DFT results

PBE+D3 gives Cu2O in Pn-3m a lowest Γ-point phonon frequency excluding acoustic modes (imaginary reported as negative) of 55.98 cm^-1.

PET-OMat-S (machine-learned potential) gives ordered Ga$_{0.5}$Al$_{0.5}$N in P3m1 a V/N of 11.2 Å³ per atom.

revPBE gives ordered PbGe$_{0.5}$Si$_{2.5}$ in Cm a density of electronic states g(E) within roughly 0.2 eV on either side of the Fermi level of 0.096 states/eV per atom.

DFT-PBE gives PrCoGa$_3$ in C2/m an a-axis length of 11.22 Å, a b-axis lattice constant of 4.251 Å, a lattice constant c of 8.576 Å and a conventional-cell β of 113.8 °.

PBE0@PBE predicts that In$_3$Ga$_3$P$_5$As in P3m1 ([1$\bar{1}$00], [0001] shear strain component = +3%) has a theoretical minimum vertical band gap of 1.383 eV.

DFT-PBEsol gives SiC in P6$_3$/mmc a density of electronic states g(E) within roughly 0.2 eV on either side of the Fermi level of 0.110 states/eV per atom and an energy per atom referenced to the Imm2 structure of 102.8 meV atom⁻¹.

revPBE+D3(BJ) gives ordered In$_{0.5}$Al$_{0.5}$P$_{0.5}$As$_{0.5}$ in P3m1 a V/N of 23.7 Å³ per atom.

optB88-vdW gives WTiSSe$_3$ in P3m1 a density of electronic states g(E) within roughly 0.2 eV on either side of the Fermi level of 0.346 states/eV per atom.

DFT-PBEsol gives a sheet of PbBi$_2$Se$_4$ an electron affinity χ of 5.10 eV.

PET-OMat-S (machine-learned potential) gives YMg$_3$Si$_2$ in P6/mmm a bulk modulus B of 59 GPa.

rev-vdW-DF2 gives a sheet of TiSnS4 a theoretical E$_g$ of 0.00 eV.

DFT-PBEsol gives CSi$_3$ in P3m1 (uniaxial strain ε = -1.2% along [0001]) a theoretical E$_g$ of 0.00 eV.